{"compound": "Zr3S2Se4", "space_group": "P3m1, trigonal", "method": "rVV10", "remark": "without LO-TO splitting", "highest-frequency Γ mode without LO–TO splitting [cm-1]": 304}
{"compound": "TaW2Mo5", "space_group": "I4/mmm, tetragonal", "method": "PET-OMAD-S (machine-learned potential)", "mean atomic volume [Å³ per atom]": 15.7}
{"compound": "Sc4Fe3Ru", "space_group": "Im-3m, cubic", "method": "r²SCAN", "remark": "doubtful", "maximum zone-centre vibrational frequency of the computational cell [cm-1]": 253.8, "E_mix (ref. ScFe and ScRu, both Pm-3m) [meV atom⁻¹]": 3.443}
{"compound": "SrAlGaB2O7", "space_group": "R3, rhombohedral", "system": "+1.5% isotropic strain within the (0001) plane", "method": "GGA-PBEsol", "calculated VBM–CBM gap [eV]": 4.27}